{"formula": "Zn3Mg2STe4", "sg": "R3m", "xc": "hybrid DFT (HSE06)", "me* [m₀]": 0.22}
{"formula": "Lu2Ba3O6", "sg": "I4/mmm", "xc": "DFT-PBEsol", "me* [m₀]": 1.14}
{"formula": "In3GaTe2Se2", "sg": "R3m", "xc": "MVS", "me* [m₀]": 0.20}
{"formula": "Cd2Si2AsN3", "sg": "C2", "xc": "DFT (LDA)", "remark": "doubtful: the gap is so narrow that the bands may be inverted", "me* [m₀]": 0.15}
{"formula": "MgCdSi2Sb4", "sg": "I-4", "xc": "DFT (r2SCAN)", "remark": "doubtful", "me* [m₀]": 0.19}
{"formula": "SrNa2GeBr6", "sg": "R3", "xc": "DFT (r2SCAN)", "me* [m₀]": 1.33}
{"formula": "BaNa4P2", "sg": "R-3m", "xc": "DFT (r2SCAN)", "me* [m₀]": 0.18}
{"formula": "Ca3BeN2O", "sg": "P4/mmm", "xc": "DFT (r2SCAN)", "me* [m₀]": 0.37}